At the DFT-HSE06 level, the SnB2O3F2 (10-10) surface (P31m, no. 157) (outermost layer half a plane of SnO, subsurface BF, from the bulk band edges) shows a VBM depth below vacuum of 7.12 eV.
At the r²SCAN with HSE06 band edges level, Mn on Sc's site in Sc2TeO6 (P42/mnm) shows a spectral width of the emission at room temperature (e⁻ capture, initial q = +1) of 0.65 eV.
According to CCSD(T) embedded in RPA+, Ru migration by the interstitial mechanism in Al2O3 (θ-phase, charge +1, unpaired electrons: 1) (remark: The program warned of embedding_open_shell_cut; this method missed its lab check) has an activation energy for migration along [0 1 0] of 0.69 eV.
At the r²SCAN+rVV10 level, the Sn2Se3 (101) surface (Pnma, no. 62) (outermost layer Sn, subsurface half a plane of Se and Se, from the bulk band edges) shows a VBM depth below vacuum of 4.79 eV.